Computed values

## surface reaction CH$_{3}$CH$_{2}$OH_ads → CH$_{3}$CHOH_ads + H_ads on Ru(0001) with 11.8 × 10¹⁴ cm⁻² of preadsorbed F, in-plane cell area 1.02 nm²
rev-vdW-DF2 results
remark: this method missed its lab check on clean surfaces' barriers; it binds differently on the clean surface
coverage-induced shift of the transition-state energy from its clean-surface value, both relative to the gas phase: 0.43 eV

## surface reaction CH$_{3}$OH* → CH$_{3}$* + OH* on the (111) facet of Ir precovered with 1.9 acac nm⁻², 1.61 nm² cell, acac: acetylacetonate
RPBE//rev-vdW-DF2 results
remark: the barrier may be too high, as the path starts above the reactants' lowest state; only an estimate, as no saddle converged; the clean surface's cell may differ in width
coverage-induced shift of the transition-state energy from its clean-surface value, both relative to the gas phase: 0.02 eV

## reaction Mo(C6H6)(CO)3* + O* → Mo(cyclo[CCHCHCHCHCH])(CO)3* + OH* on Mo(110) precovered with 9.1 O per nm², in-plane cell area 1.75 nm²
optB88-vdW//rev-vdW-DF2 results
remark: the same calculation in rev-vdW-DF2 missed its lab check on clean surfaces' barriers; the barrier may be far too high, as the path may not begin at the reactant's lowest pose; the clean surface's cell may differ in width; it binds differently on the clean surface
coverage-induced shift of the transition-state energy from its clean-surface value, both relative to the gas phase: 1.83 eV

## surface reaction CH$_{3}$CH(CH$_{3}$)OH_ads → CH$_{3}$CH(CH$_{3}$)O_ads + H_ads on Rh(111) with 6.0 × 10¹⁴ cm⁻² of preadsorbed Cl, in-plane cell area 1.01 nm²
RPBE//rev-vdW-DF2 results
coverage-induced shift of the transition-state energy from its clean-surface value, both relative to the gas phase: 0.46 eV